Calculated properties

francium lanthanum silver bromide (Fr2LaAgBr6) (Fm-3m, #225), Se on the Br site (Se(Br)), 1 in 18 by r²SCAN+D3(BJ)-ATM -> total spin magnetic moment of the cell 1 Bohr magnetons, maximum spin magnetic moment on a single atom 0.318 Bohr magnetons
Ni2PtF8 (C2/m), (110) surface, 10.8 Å film by DFT (PBEsol) (remark: not the ground state) -> magnetic moment per atom 0.36 Bohr magnetons per atom
Nb4Pd5Pt intermetallic (Amm2, #38) by SevenNet-0 (machine-learned potential) -> formation energy per atom -0.32 eV per atom
magnesium hafnium titanium nitride (Mg3Hf2TiN6) (C2/m, #12), (100) facet, 19.8 Å film by optB86b-vdW -> electron affinity 3.20 eV
USbTe (P4/nmm), Zr substituting for U, 1 in 8 by hybrid DFT (HSE06) -> total spin magnetic moment of the cell 20.47 Bohr magnetons, maximum spin magnetic moment on a single atom 2.777 Bohr magnetons
ordered MoS0.6Se1.4 (Cm, #8), two-dimensional structure, 2 layers by r²SCAN+D3(BJ) -> hole effective mass (harmonic mean over directions) 1.249 m0
MgZrPtAg intermetallic (F-43m, #216), (110) facet, 7.0 Å film by hybrid DFT (HSE06) -> density of states within about 0.2 eV of the Fermi energy 0.513 states/eV per atom
Rb4AuI2Cl (P2/m), Se substituting for Cl, 1 in 4 by DFT (r2SCAN) -> ΔE_sub 3.14 eV